{"compound": "InGa₂P₂Sb", "space_group": "Cm", "method": "r²SCAN", "mass density [g/cm^3]": 4.872, "⟨dNN⟩ [Å]": 2.462, "a [Å]": 18.05, "unit-cell parameter b [Å]": 4.113, "unit-cell parameter c [Å]": 8.283, "conventional unit cell angle β [deg]": 103.7}